Computed values

ωB97M-V//ωB97X-D3(BJ) run on gaseous CuCl(vtms), name: chloro(vinyltrimethylsilane)copper (remark: not checked against measurements; the double hybrid and the other functionals disagree) finished: vertical ionization energy = 9.21 eV, adiabatic ionization energy (rearranged cation) = 8.78 eV
r2SCAN-D4//ωB97X-D3(BJ) run on gaseous IrCp(CO)(N2), name: carbonyl(cyclopentadienyl)(dinitrogen)iridium (remark: not checked against measurements) finished: vertical ionization energy = 7.25 eV, adiabatic IP = 7.18 eV, AEA (anion consists of loosely bound fragments) = 0.15 eV, anion vertical detachment energy (anion consists of loosely bound fragments) = 1.78 eV
PBE0-D3(BJ)//ωB97X-D3(BJ) run on gaseous SiCl2(CO), name: carbonyldichlorosilicon (remark: not checked against measurements) finished: vertical ionization energy = 9.45 eV, adiabatic IP = 8.47 eV, VEA = 0.59 eV, AEA = 1.64 eV, E(neutral) − E(anion) at the anion's equilibrium geometry = 2.06 eV
CCSD(T)//ωB97X-D3(BJ) run on gaseous AgCl(C2H4), name: chloro(ethylene)silver (remark: not checked against measurements) finished: vertical ionization energy = 9.54 eV, adiabatic IP = 9.48 eV, VEA = 0.08 eV, AEA = 0.66 eV, E(neutral) − E(anion) at the anion's equilibrium geometry = 1.49 eV
CCSD(T)//ωB97X-D3(BJ) run on gaseous SnMe2(OMe), name: methoxodimethyltin (remark: not checked against measurements) finished: vertical ionization energy = 7.44 eV, adiabatic IP = 6.52 eV, VEA = 1.35 eV, AEA = 2.00 eV, E(neutral) − E(anion) at the anion's equilibrium geometry = 2.53 eV
r2SCAN-D4//ωB97X-D3(BJ) run on gaseous Zr(MeCp), name: (methylcyclopentadienyl)zirconium (remark: not checked against measurements; a ground state's spin is unsure) finished: vertical ionization energy = 5.37 eV, adiabatic IP = 5.37 eV, VEA = 0.60 eV, AEA = 0.64 eV
r2SCAN-D4//ωB97X-D3(BJ) run on gaseous Fe(CO)4(OH2), name: aquatetracarbonyliron (remark: not checked against measurements; the double hybrid and the other functionals disagree) finished: vertical ionization energy = 7.90 eV, adiabatic IP = 7.20 eV, VEA = 1.08 eV, AEA (anion consists of loosely bound fragments) = 2.39 eV
r2SCAN-D4//ωB97X-D3(BJ) run on gaseous InHI, name: hydridoiodoindium (remark: not checked against measurements) finished: vertical ionization energy = 7.98 eV, adiabatic IP = 7.17 eV, AEA = 2.21 eV
PBE0-D3(BJ)//ωB97X-D3(BJ) run on gaseous iPrCp, name: isopropylcyclopentadienyl radical (remark: not checked against measurements) finished: vertical ionization energy = 7.83 eV, adiabatic ionization energy (rearranged cation) = 7.00 eV, VEA = 1.44 eV, E(neutral) − E(anion) at the anion's equilibrium geometry = 1.84 eV
PBE0-D3(BJ)//ωB97X-D3(BJ) run on gaseous SbClBr, name: bromochloroantimony (remark: not checked against measurements) finished: vertical ionization energy = 8.27 eV, adiabatic IP = 8.21 eV, VEA = 1.64 eV
PBE0-D3(BJ)//ωB97X-D3(BJ) run on gaseous EtCOMe, name: 2-butanone finished: vertical ionization energy = 9.39 eV, adiabatic IP = 9.22 eV
r2SCAN-D4//ωB97X-D3(BJ) run on gaseous ZrCpF, name: (cyclopentadienyl)fluorozirconium (remark: not checked against measurements) finished: vertical ionization energy = 6.25 eV, adiabatic IP = 6.19 eV, VEA = 0.64 eV